1. SiH2I2 adsorbed on Si(111), with one H on each top Si atom, coverage 0.87 per nm², intact: r²SCAN+rVV10 shortest adsorbate-surface I(ads)···H(surf) contact (non-bonded) 3.37 Å, largest adsorption-induced change in I-Si bond length 0.003 Å, largest adsorption-induced change in Si-H bond length 0.002 Å